{"compound": "GaN", "space_group": "P6_3mc, #186", "system": "As substituting for N at a c-type threading screw dislocation (TSD), pure screw, b = [0001] along its own line, minimum-energy core found, single defect in a cell 10.4 Å long along the line", "method": "r2SCAN meta-GGA", "remark": "this method missed its lab check in Si", "defect–dislocation binding energy at midgap EF, q = +2 at the core and q = 0 in the bulk, positive for attraction [eV]": 3.28, "segregation energy to the dislocation for charge state +1, sign chosen so that positive means attraction [eV]": 4.50, "segregation energy to the dislocation for charge state 0, sign chosen so that positive means attraction [eV]": 3.15}
{"compound": "Cu", "space_group": "Fm-3m", "system": "Zr on Cu's site at the 1/2⟨110⟩ edge dislocation, Burgers vector 1/2⟨110⟩, line along ⟨112⟩, glide plane (111), one defect per 8.7 Å of line", "method": "RPBE on PBEsol geometries", "remark": "the same calculation in r2SCAN missed its lab check", "dislocation binding energy Eb (Eb > 0 means attraction) [eV]": 0.46}